Within r²SCAN, TiRhIrIn in F-43m is found to have a formation energy of -0.68 eV per atom. Sn4GeSi3 in Cm, No. 8 was studied in optB88-vdW (remark: doubtful: it includes the strain energy of another functional's geometry), where its formation energy equals 0.14 eV per atom. Zn2Cd3Se4Te in Imm2, No. 44 was studied in optPBE-vdW, where its formation energy equals -0.59 eV per atom. Within GGA-PBEsol, CaGaGeH in P3m1 is found to have a formation energy of -0.49 eV per atom. Within PET-MAD-S 1.6 (machine-learned potential), GaSb4As5 in Cm, No. 8 is found to have a formation energy of -0.02 eV per atom. Within r2SCAN+SOC, Ga5N2P2As in R3m, No. 160 is found to have a formation energy of -0.26 eV per atom. Within rev-vdW-DF2, YLaSb2B2N2 in P4mm, No. 99 (remark: doubtful: it includes the strain energy of another functional's geometry) is found to have a formation energy of -0.42 eV per atom. Sc3Br2ClI6 in Cm, No. 8 was studied in rVV10, where its formation energy equals -1.58 eV per atom. Within SOGGA, CuNa2KO2 in I4/mmm, No. 139 is found to have a formation energy of -1.06 eV per atom. Within LAK, ZrSb2 in I4/mcm, No. 140 is found to have a formation energy of -0.47 eV per atom. PdLaGeP in P4/nmm, No. 129 was studied in optPBE-vdW, where its formation energy equals -0.97 eV per atom. Within rev-vdW-DF2, Sn2ReS2Se4 in P3m1, No. 156 (remark: doubtful: it includes the strain energy of another functional's geometry) is found to have a formation energy of -0.24 eV per atom.